Calculated properties

According to r²SCAN+rVV10, a Se atom (bonded to 2 H, and to Hf of the surface) of intact adsorbed H2Se on monoclinic HfO2(-111) hydroxylated to 2.3 bridged and 2.3 terminal OH groups/nm² (coverage 0.76 per nm²) (remark: at best metastable, as a reacted form is lower) has a selenium–hydrogen bond length of 1.47 Å, an adsorbate–surface Se–Hf bond length of 3.03 Å and a perpendicular height above the outermost heavy atom of the adsorbate-free substrate of 1.1 Å.